Formula  Case  Functional  Remark  ¹H a_iso [MHz]  ¹H HFCC (smallest-magnitude principal component) [MHz]  Intermediate-magnitude principal value of the ¹H hyperfine tensor [MHz]  A_max(¹H) (hyperfine principal value of largest magnitude) [MHz]
amorphous Ga2O3  H atom (neighbours Ga at 1.59 Å (which has 3 O), Ga at 2.19 Å (4 O); nearest O at 2.46 and 2.58 Å) at an O vacancy holding one H (charge 0; as H on metal; the missing O was bonded to 3 Ga; nearest metals Ga at 1.9 Å, Ga at 2.1 Å, Ga at 2.1 Å, Ga at 3.1 Å and Ga at 3.6 Å)  LAK on r2SCAN geometries  not checked against measurements; a learned potential made the glass; this form is never the stable one in HSE06  4.7  3.7  4.1  6.3
amorphous Ga-Zn-O with Ga:Zn = 5:1  H atom (neighbours Ga at 1.74 Å (which has 4 O), Zn at 1.74 Å (3 O); nearest O at 2.52 and 2.54 Å) at an O vacancy holding one H (charge 0; as H on metal; the missing O was bonded to 2 Ga and 2 Zn; nearest metals Zn at 1.8 Å, Ga at 1.9 Å, Ga at 2.0 Å, Zn at 2.2 Å and Ga at 3.3 Å)  r²SCAN  not checked against measurements; a learned potential made the glass; it may ionize in a larger cell; this form is never the stable one in HSE06  112  105  108  121
amorphous InGaZnO_x (In/Ga/Zn molar ratio 2/1/3)  H atom (neighbours Zn at 1.62 Å (which has 3 O), In at 1.84 Å (4 O); nearest O at 2.44 and 2.70 Å) at an O vacancy with one H 2.9 Å away (charge 0; as H on metal; the missing O was bonded to 3 In; the metals nearest to the vacant site are In at 2.1 Å, In at 2.5 Å, In at 2.6 Å, Ga at 2.7 Å and Ga at 3.1 Å)  HSE06 on r2SCAN geometries  not checked against measurements; a learned potential made the glass; the structure isn't a minimum in HSE06; it may ionize in a larger cell; this form is never the stable one in HSE06  26.8  24.8  25.0  30.5
amorphous InGaZnO_x (In/Ga/Zn molar ratio 1/2/1)  H atom (neighbours Ga at 1.57 Å (which has 4 O); nearest O at 2.29 and 2.64 Å) at an O vacancy with one H 3.7 Å away (charge 0; as H on metal; the missing O was bonded to 1 In and 2 Ga; the metals nearest to the vacant site are In at 1.7 Å, Ga at 1.8 Å, In at 2.7 Å, Ga at 2.8 Å and Ga at 3.2 Å)  HSE06 on r2SCAN geometries  not checked against measurements; a learned potential made the glass; it may ionize in a larger cell; this form is never the stable one in HSE06  14.7  13.6  13.8  16.5